Simulation summary

At the LAK on r2SCAN geometries level, an O atom (bonded to 1 In, 1 Ga and 1 Zn; 3.02 Å from the defect) at an O vacancy holding one H (charge -1; as H on metal; the missing O was bonded to 1 Ga and 2 Zn; nearest metals Zn at 1.6 Å, Ga at 1.7 Å, Zn at 2.1 Å, Zn at 2.8 Å and Zn at 3.7 Å) in InGaZnO4 in a low-density amorphous state at 5.24 g/cm³ (remark: such values missed their lab check; a learned potential made the glass; it may ionize in a larger cell; metals trap two of the electrons, and in HSE06 such forms are almost never as stable as charge +1) shows a NQCC C_Q for ¹⁷O of 4.92 MHz. According to LAK on r2SCAN geometries, an O atom (bonded to 3 Ga at 1.82 to 2.04 Å) in amorphous Ga2O3 (quenched structure 1, no defects) (remark: such values missed their lab check; a learned potential made the glass) has a NQCC C_Q for ¹⁷O of 4.55 MHz.